Relaxed structures from a DFT study of interstitial O near the interface of HfO2/SiO2 on Si0.75Ge0.25(001) strained to Si

They can include metastable forms and reference structures, such as a clean host or a free molecule. Learned potentials proposed many of the starting structures, and made any amorphous part.

A periodic cell (Ge22H4Hf33O131Si100), relaxed in r2SCAN:
290
Lattice="10.8885 0 0 0 10.8885 0 1.0626 -0.3853 38.1647" pbc="T T T"
O 2.853 2.793 0.077
O 8.324 8.16 0.123
Si 4.061 3.889 0.215
Si 9.489 9.295 0.193
Si 1.607 1.773 0.331
Si 2.015 7.086 0.292
Si 4.085 9.416 0.273
Si 7.219 7.004 0.401
Si 7.519 1.829 0.485
Si 9.161 3.601 0.48
Ge 2.848 0.086 1.539
Si 0.262 8.171 1.494
Si 8.537 0.082 1.632
Si 5.695 2.808 1.603
Si 3.092 5.538 1.634
Ge 5.606 8.213 1.626
Ge 8.325 5.42 1.731
Ge 0.085 2.788 1.764
Si 4.315 1.409 2.934
Ge 1.578 4.246 2.993
Si 9.829 6.824 2.958
Si 1.539 9.555 2.967
Ge 7.039 9.648 2.965
Si 6.935 4.125 3.131
Si 4.355 6.84 3.107
Si 9.785 1.327 3.172
Ge 8.426 8.198 4.344
Si 5.637 0.08 4.37
Si 8.367 2.75 4.425
Ge 2.956 2.774 4.354
Si 0.226 5.546 4.431
Si 2.933 8.237 4.366
Si 0.283 -0.006 4.466
Si 5.676 5.511 4.511
Si 1.613 1.408 5.8
Si 6.998 1.407 5.753
Si 4.284 4.145 5.782
Si 9.758 4.136 5.774
Si 1.589 6.893 5.754
Si 7.067 6.871 5.82
Si 4.309 9.588 5.764
Si 9.765 9.56 5.771
Ge 8.384 0.047 7.135
Ge 5.639 2.761 7.145
Si 2.993 0.086 7.162
Si 0.237 2.777 7.155
Ge 2.934 5.526 7.158
Si 8.439 5.517 7.168
Ge 0.207 8.192 7.168
Si 5.684 8.239 7.161
Si 9.765 1.418 8.524
Si 1.571 4.151 8.545
Ge 7.03 4.166 8.539
Si 4.345 6.865 8.542
Ge 1.597 9.612 8.539
Si 4.317 1.417 8.586
Si 9.75 6.846 8.599
Si 7.036 9.581 8.559
Si 11.066 0.05 9.907
Si 5.721 0.078 9.93
Si 2.975 2.842 9.901
Si 5.664 5.516 9.942
Si 11.13 5.5 9.947
Si 8.385 8.23 9.944
Ge 8.395 2.753 9.952
Ge 2.996 8.226 9.953
Si 1.579 1.444 11.133
Si 9.742 4.17 11.287
Si 1.599 6.858 11.326
Si 7.011 6.876 11.295
Si 4.408 9.612 11.288
Si 9.721 9.594 11.348
Si 7.03 1.396 11.392
Si 4.342 4.163 11.356
Ge 2.998 0.164 12.504
Ge 11.093 2.714 12.551
Ge 8.37 5.529 12.698
Si 3.022 5.591 12.705
Si 11.129 8.236 12.673
Si 8.36 0.028 12.794
Si 5.693 2.783 12.765
Ge 5.709 8.241 12.76
Ge 1.622 4.119 13.882
Si 1.673 9.66 13.862
Si 4.325 1.379 14.084
Si 9.774 1.389 14.058
Si 9.783 6.909 14.077
Si 7.016 4.157 14.164
Si 4.266 6.965 14.212
Ge 7.061 9.581 14.357
Si 10.952 5.245 15.196
Si 0.571 0.27 15.256
Si 2.7 2.566 15.252
Si 8.712 3.01 15.353
Si 3.251 8.818 15.367
Si 5.068 10.458 15.416
Si 5.906 5.824 15.453
Si 8.311 7.912 15.636
O 1.599 1.455 15.723
O 9.851 4.131 15.746
O 7.127 6.821 15.888
H 0.84 5.841 16.297
O 3.142 3.306 16.632
O 8.153 2.204 16.676
O 11.196 10.365 16.666
H 5.31 0.01 16.82
O 2.411 8.687 16.813
O 5.241 5.44 16.888
O 8.957 8.176 17.132
Si 1.301 9.542 17.666
O 6.136 3.236 17.954
Si 7.512 2.416 18.139
Si 2.644 3.492 18.16
O 1.146 4.115 18.213
O 10.453 6.247 18.196
O 9.202 4.181 18.345
Si 5.324 4.602 18.251
Si 9.857 7.729 18.413
O 11.175 8.649 18.548
O 2.131 10.466 18.695
O 3.808 4.424 18.804
Si 10.685 4.783 18.814
O 2.715 2.095 18.932
O 7.124 1.108 18.972
O 8.71 3.041 19.118
O 6.175 5.343 19.408
Si 2.092 0.838 19.706
O 8.983 7.763 19.803
O 11.43 1.215 20.033
O 6.644 9.836 20.197
Si 7.435 0.364 20.374
O 10.765 4.754 20.403
O 9.064 0.259 20.503
Si 6.383 5.086 20.988
O 2.905 0.545 21.063
Si 10.332 0.992 21.175
Si 9.166 7.957 21.407
O 7.796 4.499 21.462
O 5.22 4.096 21.566
O 6.303 6.582 21.631
Hf 5.93 8.673 21.574
O 7.001 1.082 21.751
O 3.184 5.7 21.843
O 10.315 8.942 21.763
O 10.006 2.379 22.032
Hf 9.735 4.412 21.997
O 4.043 8.177 22.03
O 9.332 6.534 22.229
O 7.825 8.469 22.269
O 2.815 3.087 22.355
Si 3.845 4.316 22.36
O 1.46 7.624 22.356
O 10.962 0.241 22.478
Si 2.933 7.127 22.551
O 5.287 10.242 22.758
Hf 3.134 0.972 22.97
O 11.279 4.761 23.319
Hf 11.522 9.198 23.308
Hf 7.576 6.538 23.453
O 2.525 9.903 23.472
Hf 6.538 0.786 23.674
O 4.885 1.922 23.75
O 1.557 1.746 23.897
O 3.817 4.555 24.017
O 6.438 4.947 23.993
Hf 10.4 1.49 24.098
O 8.367 1.92 24.128
O 8.851 4.798 24.115
O 5.836 7.566 24.12
O 3.297 7.163 24.223
Hf 1.823 3.762 24.345
Hf 4.381 9.15 24.31
Hf 10.405 5.98 24.903
O 8.677 7.37 24.934
O 11.412 7.787 24.851
O 10.601 10.559 24.891
O 6.196 10.091 25.043
Hf 5.013 5.888 25.138
O 3.696 0.283 25.22
Hf 7.477 3.544 25.159
O 10.971 3.018 25.418
O 1.352 5.428 25.639
O 6.562 1.614 25.699
Hf 4.526 2.157 25.885
O 2.694 2.954 26.064
O 5.564 3.964 26.096
Hf 2.122 7.267 26.18
O 3.69 8.723 26.214
O 6.65 6.248 26.482
O 3.733 5.973 26.666
O 8.579 9.717 26.669
O 9.759 5.952 26.773
Hf 8.268 7.538 26.932
Hf 6.801 10.601 26.905
O 1.426 0.73 27.011
O 1.255 9.08 27.035
Hf 10.495 10.376 26.952
O 7.969 3.715 27.052
Hf 2.992 10.432 27.075
O 9.894 1.407 27.196
Hf 0.909 2.67 27.321
O 4.665 0.85 27.513
O 6.468 8.781 27.716
Hf 6.478 4.873 28.039
O 1.92 6.862 28.237
O 9.947 7.904 28.177
O 7.239 1.091 28.345
O 10.36 3.873 28.359
Hf 8.846 2.456 28.532
O 2.212 3.752 28.479
O 4.877 3.629 28.615
Hf 3.356 5.43 28.654
O 7.991 6.134 28.697
Hf 9.924 5.816 28.912
O 5.199 6.349 29.008
O 2.743 9.685 29.032
O 10.589 10.294 29.035
Hf 11.693 8.472 29.139
Hf 5.573 1.837 29.362
O 0.9 1.828 29.506
Hf 5.746 8.288 29.547
O 7.273 3.433 29.556
O 5.387 10.45 29.823
O 3.704 1.47 30.055
O 11.039 6.9 30.274
O 9.251 1.845 30.428
Hf 2.332 2.932 30.36
O 2.882 5.073 30.542
O 7.363 8.176 30.526
Hf 10.873 0.454 30.744
Hf 3.584 10.327 30.682
O 9.513 4.633 30.891
O 4.38 8.433 31.044
O 0.891 9.326 31.045
O 5.827 2.472 31.392
Hf 7.903 3.211 31.549
O 1.923 0.823 31.763
O 1.03 3.653 31.81
Si 10.552 4.471 32.109
Si 7.69 8.376 32.096
O 3.477 3.344 32.234
O 7.054 4.899 32.228
Hf 11.142 7.834 32.3
O 9.858 0.067 32.439
O 2.372 7.177 32.415
O 9.149 7.812 32.365
O 7.442 9.922 32.474
Hf 2.489 5.149 32.62
Si 4.811 2.568 32.67
O 7.781 1.677 32.786
O 11.212 5.778 32.779
O 6.476 7.561 32.908
O 3.191 9.805 32.857
O 4.244 1.083 33.041
Si 8.385 0.219 33.083
Si 2.729 0.444 33.15
O 4.705 5.91 33.1
Hf 4.035 7.918 33.112
O 9.73 3.558 33.21
Si 6.355 5.908 33.245
O 5.429 3.292 33.996
O 11.187 8.699 34.083
O 1.913 0.758 34.471
O 2.417 5.171 34.584
O 8.241 0.043 34.708
O 7.172 5.817 34.657
Si 9.96 3.415 34.871
O 3.397 7.586 34.97
O 11.49 2.865 35.204
O 8.769 2.489 35.413
O 9.624 4.897 35.41
O 9.247 7.456 35.392
O 3.474 2.532 35.476
Si 5.101 2.784 35.528
Si 10.747 8.124 35.518
Si 1.942 1.948 35.583
Si 8.478 6.046 35.61
Si 2.422 6.426 35.601
Si 7.788 1.222 35.716
O 6.176 1.549 35.674
O 11.804 6.957 35.886
O 5.442 3.793 36.767
O 10.814 9.211 36.756
O 1.855 1.272 37.053
O 2.844 5.869 37.072
O 7.873 5.982 37.117
O 8.12 0.768 37.222
H 5.8 9.604 37.231
H 10.724 3.654 37.329
O 4.035 7.931 37.96

A periodic cell (Ge22H4Hf33O131Si100), relaxed in r2SCAN:
290
Lattice="10.8885 0 0 0 10.8885 0 1.0626 -0.3853 38.1647" pbc="T T T"
O 2.846 2.775 0.079
O 8.315 8.145 0.127
Si 4.053 3.872 0.222
Si 9.481 9.28 0.199
Si 1.598 1.758 0.328
Si 2.005 7.069 0.293
Si 4.076 9.4 0.281
Si 7.21 6.989 0.402
Si 7.508 1.812 0.487
Si 9.148 3.583 0.486
Ge 2.833 0.068 1.543
Si 0.25 8.149 1.499
Si 8.522 0.062 1.635
Si 5.682 2.785 1.608
Si 3.077 5.517 1.638
Ge 5.595 8.191 1.631
Ge 8.309 5.401 1.735
Ge 0.072 2.766 1.765
Si 4.3 1.388 2.939
Ge 1.563 4.223 2.998
Si 9.814 6.803 2.963
Si 1.525 9.534 2.971
Ge 7.026 9.626 2.97
Si 6.92 4.103 3.135
Si 4.341 6.818 3.111
Si 9.771 1.306 3.176
Ge 8.409 8.174 4.349
Si 5.62 0.055 4.375
Ge 2.939 2.75 4.359
Si 8.351 2.727 4.428
Si 0.208 5.521 4.436
Si 2.917 8.213 4.371
Si 0.264 -0.032 4.471
Si 5.657 5.486 4.516
Si 1.595 1.382 5.806
Si 6.981 1.383 5.756
Si 4.264 4.12 5.788
Si 9.739 4.111 5.781
Si 7.048 6.846 5.825
Si 1.571 6.869 5.758
Si 9.747 9.534 5.778
Si 4.291 9.563 5.77
Ge 8.362 0.02 7.14
Si 2.973 0.058 7.169
Si 0.215 2.749 7.161
Ge 5.619 2.734 7.15
Ge 2.911 5.497 7.164
Si 8.415 5.489 7.175
Si 5.663 8.211 7.167
Ge 11.076 8.164 7.175
Si 9.743 1.387 8.53
Ge 7.006 4.137 8.548
Si 4.322 6.836 8.547
Ge 1.576 9.583 8.548
Si 4.298 1.388 8.592
Si 1.546 4.123 8.552
Si 9.729 6.816 8.604
Si 7.014 9.553 8.565
Si 5.698 0.047 9.939
Si 11.042 0.02 9.916
Si 2.949 2.81 9.905
Si 8.365 8.202 9.948
Ge 8.37 2.719 9.957
Si 5.634 5.486 9.95
Si 11.101 5.466 9.958
Ge 2.97 8.191 9.961
Si 1.555 1.415 11.143
Si 9.713 4.131 11.3
Si 1.569 6.823 11.336
Si 6.988 6.848 11.292
Si 4.38 9.58 11.293
Si 7.01 1.364 11.402
Si 4.306 4.131 11.364
Si 9.701 9.562 11.359
Ge 2.964 0.125 12.513
Ge 11.068 2.678 12.57
Si 2.974 5.547 12.722
Ge 8.334 5.494 12.698
Si 11.104 8.201 12.689
Si 8.347 -0.001 12.807
Si 5.66 2.75 12.763
Ge 5.689 8.21 12.757
Ge 1.571 4.084 13.926
Si 1.647 9.624 13.885
Si 4.295 1.344 14.081
Si 9.77 1.343 14.088
Si 9.75 6.864 14.079
Si 6.973 4.126 14.162
Si 4.238 6.932 14.193
Ge 7.043 9.546 14.356
Si 10.89 5.209 15.246
Si 0.557 0.21 15.317
Si 2.673 2.517 15.266
Si 8.672 2.975 15.335
Si 3.257 8.786 15.359
Si 5.058 10.431 15.409
Si 5.848 5.792 15.458
Si 8.272 7.86 15.626
O 1.589 1.399 15.777
O 9.773 4.11 15.805
O 7.08 6.78 15.873
H 0.767 5.828 16.346
O 8.052 2.154 16.62
O 3.148 3.29 16.617
O 11.193 10.266 16.714
H 5.293 -0.021 16.816
O 2.465 8.649 16.825
O 5.161 5.475 16.904
O 8.917 8.092 17.126
Si 1.286 9.39 17.685
O 5.948 3.188 17.854
Si 7.412 2.551 18.041
Si 2.661 3.413 18.154
O 1.209 4.109 18.243
Si 5.252 4.595 18.242
O 10.084 5.946 18.174
Si 9.799 7.531 18.374
O 11.221 8.303 18.416
O 9.717 3.282 18.562
O 8.332 3.774 18.692
O 2.726 1.956 18.816
O 3.771 4.367 18.849
Si 10.69 4.605 18.846
O 2.012 10.303 18.807
O 7.258 1.306 19.022
O 6.151 5.299 19.386
Si 2.096 0.767 19.697
O 9 7.731 19.797
O 0.588 1.254 20.055
O 6.673 9.954 20.164
Si 7.486 0.469 20.378
O 10.793 4.851 20.422
O 9.105 0.303 20.519
O 2.946 0.546 21.047
Si 6.413 5.101 20.968
Si 10.372 1.034 21.186
O 7.836 4.524 21.436
Si 9.201 7.976 21.39
Hf 5.977 8.729 21.509
O 5.262 4.117 21.582
O 6.345 6.613 21.587
O 10.354 8.966 21.727
O 7.042 1.156 21.765
O 3.232 5.73 21.83
O 10.043 2.425 22.03
Hf 9.769 4.462 22.009
O 4.103 8.208 22.037
O 7.851 8.509 22.23
O 2.843 3.114 22.337
O 9.364 6.577 22.252
O 1.512 7.663 22.326
Si 3.877 4.34 22.353
O 10.987 0.269 22.485
Si 2.98 7.156 22.536
O 5.357 10.255 22.737
Hf 3.153 1.006 22.956
O 11.316 4.804 23.324
Hf 0.669 9.221 23.285
Hf 7.589 6.574 23.443
O 2.557 9.932 23.453
Hf 6.569 0.816 23.674
O 4.907 1.94 23.74
O 1.582 1.782 23.889
O 3.84 4.576 24.011
O 6.468 4.975 23.984
Hf 10.427 1.516 24.107
O 8.399 1.946 24.134
O 8.877 4.826 24.111
O 5.868 7.582 24.129
O 3.328 7.185 24.209
Hf 1.85 3.795 24.348
Hf 4.42 9.168 24.281
O 11.443 7.813 24.827
Hf 10.425 6.014 24.899
O 8.693 7.397 24.931
O 10.63 10.581 24.888
O 6.213 10.116 25.04
Hf 5.04 5.908 25.135
O 3.713 0.313 25.206
Hf 7.504 3.572 25.156
O 10.997 3.045 25.417
O 1.372 5.457 25.642
O 6.585 1.64 25.693
Hf 4.548 2.176 25.878
O 2.719 2.979 26.064
O 5.588 3.986 26.086
Hf 2.15 7.293 26.169
O 3.714 8.749 26.189
O 6.673 6.265 26.483
O 3.756 5.998 26.66
O 8.598 9.739 26.665
O 9.778 5.977 26.769
Hf 6.818 -0.268 26.902
Hf 8.286 7.559 26.931
Hf 10.515 10.394 26.946
O 1.448 0.751 27.004
O 1.276 9.098 27.025
O 7.99 3.736 27.051
Hf 3.014 10.452 27.059
O 9.915 1.427 27.188
Hf 0.93 2.69 27.319
O 4.689 0.864 27.503
O 6.487 8.799 27.713
Hf 6.498 4.891 28.038
O 1.945 6.887 28.231
O 9.966 7.925 28.175
O 7.259 1.109 28.341
O 10.379 3.893 28.356
Hf 8.866 2.474 28.528
O 2.231 3.771 28.475
O 4.897 3.643 28.605
Hf 3.373 5.451 28.647
O 8.01 6.151 28.697
Hf 9.942 5.835 28.908
O 5.217 6.365 29.004
O 2.764 9.703 29.021
O 10.612 10.314 29.028
Hf 0.825 8.49 29.133
Hf 5.592 1.854 29.358
O 0.917 1.847 29.5
Hf 5.759 8.306 29.542
O 7.291 3.448 29.553
O 5.404 10.467 29.818
O 3.721 1.487 30.048
O 11.059 6.916 30.269
O 9.27 1.861 30.424
Hf 2.35 2.95 30.355
O 2.901 5.09 30.535
O 7.375 8.186 30.522
Hf 10.891 0.47 30.738
Hf 3.599 10.343 30.674
O 9.528 4.649 30.889
O 4.395 8.45 31.041
O 0.91 9.342 31.04
O 5.842 2.487 31.39
Hf 7.919 3.225 31.545
O 1.939 0.839 31.755
O 1.045 3.67 31.805
Si 10.567 4.486 32.108
Si 7.702 8.386 32.091
O 3.492 3.36 32.227
O 7.065 4.911 32.224
Hf 11.155 7.85 32.296
O 9.872 0.076 32.43
O 2.384 7.193 32.412
O 9.163 7.824 32.358
O 7.454 9.934 32.465
Hf 2.504 5.165 32.614
Si 4.825 2.582 32.667
O 7.797 1.688 32.78
O 11.225 5.794 32.776
O 6.489 7.573 32.906
O 3.203 9.819 32.852
O 4.255 1.097 33.037
Si 8.399 0.229 33.075
Si 2.741 0.458 33.143
O 4.715 5.924 33.093
Hf 4.046 7.933 33.111
O 9.745 3.569 33.206
Si 6.365 5.919 33.239
O 5.435 3.303 33.998
O 11.19 8.708 34.084
O 1.918 0.766 34.462
O 2.429 5.176 34.577
O 8.253 0.049 34.699
O 7.177 5.822 34.653
Si 9.968 3.42 34.868
O 3.407 7.59 34.968
O 11.497 2.871 35.205
O 8.777 2.493 35.409
O 9.629 4.9 35.41
O 9.251 7.457 35.392
O 3.479 2.531 35.477
Si 5.106 2.785 35.527
Si 10.75 8.126 35.517
Si 1.947 1.951 35.581
Si 8.481 6.047 35.609
Si 2.43 6.429 35.596
Si 7.796 1.225 35.709
O 6.183 1.551 35.663
O 11.811 6.96 35.877
O 5.442 3.783 36.776
O 10.812 9.203 36.764
O 1.854 1.266 37.046
O 2.842 5.862 37.067
O 7.871 5.975 37.113
O 8.121 0.764 37.214
H 5.793 9.59 37.241
H 10.709 3.635 37.333
O 4.026 7.917 37.967

A periodic cell (Ge22H4Hf33O131Si100), relaxed in r2SCAN:
290
Lattice="10.8885 0 0 0 10.8885 0 1.0626 -0.3853 38.1647" pbc="T T T"
O 2.866 2.749 0.076
O 8.339 8.116 0.132
Si 4.065 3.855 0.224
Si 9.493 9.264 0.207
Si 1.612 1.739 0.325
Si 2.018 7.051 0.295
Si 4.1 9.374 0.28
Si 7.225 6.97 0.408
Si 7.52 1.792 0.486
Si 9.166 3.557 0.486
Ge 2.852 0.043 1.534
Si 0.268 8.131 1.5
Si 8.533 0.041 1.636
Si 5.699 2.766 1.607
Si 3.089 5.495 1.638
Ge 5.614 8.169 1.637
Ge 8.328 5.375 1.732
Ge 0.091 2.741 1.767
Si 4.323 1.357 2.933
Ge 1.586 4.192 2.998
Si 9.839 6.772 2.958
Si 1.552 9.506 2.967
Ge 7.05 9.597 2.974
Si 6.946 4.074 3.134
Si 4.364 6.786 3.108
Si 9.795 1.274 3.173
Ge 8.436 8.14 4.346
Si 5.643 0.024 4.371
Ge 2.964 2.716 4.354
Si 8.377 2.693 4.424
Si 0.232 5.489 4.432
Si 2.943 8.18 4.365
Si 5.682 5.453 4.512
Si 0.291 10.823 4.466
Si 1.625 1.343 5.799
Si 7.011 1.344 5.75
Si 4.295 4.081 5.782
Si 9.77 4.071 5.775
Si 1.604 6.83 5.751
Si 7.078 6.807 5.82
Si 4.321 9.524 5.763
Si 9.78 9.495 5.772
Ge 8.396 -0.021 7.131
Ge 5.65 2.693 7.141
Si 3.004 0.015 7.16
Si 0.247 2.706 7.154
Si 8.448 5.446 7.165
Ge 2.943 5.457 7.157
Ge 0.222 8.122 7.166
Si 5.695 8.17 7.161
Si 9.779 1.341 8.523
Si 1.586 4.074 8.542
Ge 7.044 4.088 8.535
Si 4.359 6.789 8.54
Ge 1.612 9.538 8.538
Si 4.337 1.338 8.579
Si 9.771 6.765 8.592
Si 7.054 9.506 8.554
Si 5.741 -0.001 9.927
Si 11.08 -0.03 9.908
Ge 8.403 2.669 9.948
Si 2.991 2.756 9.891
Si 5.678 5.434 9.937
Si 11.139 5.409 9.947
Si 8.411 8.151 9.929
Ge 3.007 8.146 9.95
Si 1.598 1.363 11.129
Si 4.36 4.065 11.344
Si 9.75 4.072 11.291
Si 1.609 6.769 11.317
Si 7.046 6.789 11.271
Si 4.427 9.529 11.277
Si 9.74 9.506 11.347
Si 7.053 1.307 11.399
Ge 3.014 0.076 12.496
Ge 11.101 2.611 12.556
Ge 8.382 5.438 12.695
Si 3.028 5.483 12.678
Si 11.139 8.137 12.672
Ge 5.753 8.154 12.723
Si 8.388 -0.066 12.803
Si 5.711 2.692 12.766
Si 1.711 9.542 13.844
Ge 1.616 4.036 13.876
Si 4.341 1.284 14.081
Si 9.83 1.252 14.087
Si 4.327 6.839 14.132
Si 9.794 6.806 14.083
Si 7.042 4.058 14.168
Ge 7.087 9.472 14.353
Si 2.693 2.468 15.222
Si 10.972 5.165 15.234
Si 0.637 0.104 15.301
Si 8.767 2.913 15.324
Si 3.325 8.654 15.28
Si 5.088 10.345 15.392
Si 5.901 5.716 15.461
Si 8.314 7.789 15.645
O 1.623 1.338 15.722
O 9.872 4.05 15.796
O 7.122 6.707 15.928
H 0.844 5.771 16.346
O 3.084 3.271 16.577
O 8.207 2.155 16.662
O 2.514 8.387 16.713
O 0.48 10.162 16.714
H 5.313 -0.127 16.807
O 5.123 5.384 16.86
O 8.993 8.057 17.126
Si 1.444 9.211 17.628
O 6.473 3.515 18.013
Si 7.872 2.71 18.146
Si 2.6 3.321 18.119
O 1.09 3.943 18.245
O 10.107 5.907 18.196
Si 5.314 4.613 18.263
Si 9.871 7.496 18.384
O 11.322 8.224 18.42
O 9.208 3.51 18.62
O 2.674 1.819 18.7
O 2.38 10.04 18.685
O 3.839 4.149 18.795
Si 10.526 4.462 18.825
O 7.486 1.508 19.132
O 5.941 5.54 19.436
Si 2.244 0.526 19.539
O 0.571 0.516 19.604
O 9.074 7.772 19.801
O 11.163 1.881 20.135
O 6.621 10.122 20.162
O 10.713 4.68 20.407
Si 7.465 0.605 20.457
O 9.04 0.316 20.779
O 2.932 0.54 20.987
Si 6.342 5.19 20.968
Si 10.29 1.154 21.319
O 7.793 4.558 21.268
Si 9.172 8.03 21.403
Hf 5.945 8.81 21.453
O 5.224 4.174 21.595
O 6.322 6.669 21.657
O 6.929 1.315 21.799
O 3.185 5.782 21.82
O 10.282 9.037 21.831
Hf 9.682 4.521 22.018
O 4.094 8.25 22.035
O 7.798 8.569 22.192
O 9.912 2.479 22.25
O 2.781 3.162 22.296
Si 3.821 4.384 22.337
O 9.299 6.617 22.253
O 1.494 7.744 22.306
O 11.117 0.387 22.478
Si 2.953 7.212 22.526
O 5.394 10.26 22.739
Hf 3.046 1.078 22.911
O 11.261 4.877 23.326
Hf 0.66 9.288 23.303
O 2.563 9.993 23.439
Hf 7.526 6.654 23.485
Hf 6.505 0.877 23.693
O 4.801 1.949 23.733
O 1.556 1.871 23.954
O 3.784 4.612 23.999
O 6.419 5.022 23.975
O 8.812 4.885 24.121
Hf 10.391 1.587 24.194
O 8.342 1.952 24.229
O 3.291 7.229 24.202
O 5.83 7.626 24.2
Hf 4.393 9.216 24.284
Hf 1.796 3.879 24.363
O 11.422 7.861 24.825
Hf 10.376 6.072 24.902
O 8.672 7.471 24.946
O 10.605 10.612 24.887
Hf 4.989 5.935 25.142
O 6.154 10.169 25.062
O 3.647 0.354 25.245
Hf 7.444 3.619 25.177
O 10.94 3.129 25.449
O 6.487 1.698 25.704
O 1.323 5.515 25.653
Hf 4.466 2.208 25.881
O 2.659 3.06 26.093
O 5.53 4.031 26.088
Hf 2.113 7.343 26.176
O 3.671 8.791 26.192
O 6.65 6.287 26.482
O 3.713 6.042 26.669
O 8.553 9.788 26.673
O 9.734 6.019 26.777
Hf 6.767 -0.233 26.916
Hf 8.245 7.602 26.944
O 1.403 0.795 27.012
O 1.234 9.138 27.037
Hf 10.473 10.43 26.952
O 7.944 3.77 27.064
Hf 2.969 10.49 27.074
O 9.871 1.466 27.169
Hf 0.899 2.737 27.341
O 4.633 0.914 27.526
O 6.455 8.828 27.718
Hf 6.459 4.931 28.049
O 1.908 6.931 28.241
O 9.922 7.967 28.186
O 7.219 1.148 28.342
O 10.335 3.928 28.366
Hf 8.828 2.503 28.53
O 2.188 3.822 28.5
O 4.857 3.686 28.619
Hf 3.334 5.497 28.659
O 7.969 6.188 28.711
Hf 9.901 5.869 28.915
O 5.181 6.405 29.007
O 2.719 9.736 29.042
O 10.574 10.356 29.031
Hf 11.672 8.526 29.143
Hf 5.553 1.898 29.357
O 0.889 1.884 29.507
O 7.258 3.481 29.558
Hf 5.734 8.337 29.553
O 5.374 10.49 29.812
O 3.693 1.518 30.063
O 11.022 6.945 30.274
O 9.236 1.889 30.424
Hf 2.326 2.983 30.367
O 7.351 8.209 30.532
O 2.884 5.125 30.55
Hf 10.862 0.504 30.744
Hf 3.577 10.371 30.682
O 9.498 4.674 30.902
O 11.75 9.371 31.049
O 4.373 8.477 31.051
O 5.814 2.514 31.393
Hf 7.889 3.251 31.55
O 1.909 0.862 31.761
O 1.02 3.698 31.81
Si 10.539 4.509 32.117
Si 7.675 8.413 32.101
O 3.466 3.384 32.24
O 7.04 4.938 32.23
Hf 11.126 7.874 32.305
O 9.845 0.108 32.434
O 2.357 7.219 32.421
O 9.135 7.853 32.374
O 7.424 9.963 32.464
Hf 2.477 5.191 32.62
Si 4.799 2.604 32.672
O 7.768 1.715 32.787
O 11.197 5.819 32.785
O 6.465 7.6 32.919
O 3.174 9.84 32.856
O 4.23 1.116 33.034
Si 8.371 0.256 33.076
Si 2.714 0.479 33.146
O 4.693 5.949 33.103
Hf 4.02 7.955 33.121
O 9.727 3.583 33.215
Si 6.343 5.945 33.249
O 5.418 3.315 34.004
O 11.174 8.721 34.097
O 1.899 0.781 34.468
O 2.41 5.187 34.581
O 8.235 0.062 34.698
O 7.162 5.842 34.659
Si 9.956 3.43 34.876
O 3.386 7.604 34.979
O 11.485 2.883 35.212
O 8.766 2.5 35.419
O 9.617 4.91 35.416
O 9.238 7.467 35.402
O 3.467 2.544 35.482
Si 5.096 2.794 35.532
Si 10.738 8.132 35.527
Si 1.936 1.963 35.588
Si 8.468 6.056 35.615
Si 2.415 6.436 35.604
Si 7.784 1.232 35.715
O 6.172 1.558 35.669
O 11.796 6.965 35.888
O 5.44 3.788 36.781
O 10.808 9.207 36.775
O 1.853 1.267 37.049
O 2.834 5.856 37.067
O 7.862 5.972 37.12
O 8.117 0.756 37.214
H 5.82 9.556 37.238
H 10.728 3.612 37.335
O 4.052 7.887 37.968
